Computed values

Crystal	Space group	System	Functional	Remark	Result
ilmenite-type NiO3Ti	-	Bi-for-Ti substitution, 25% Bi doping	TASK	not the ground state	total magnetization of the cell 8.99 Bohr magnetons; maximum atom-resolved spin moment 1.796 Bohr magnetons
MoSn5	I4/mcm	neutral Mo-on-Sn antisite (9-fold site), 24-atom cell	HSE06	-	density of electronic states g(E) within roughly 0.4 eV on either side of the Fermi level 0.363 states/eV per atom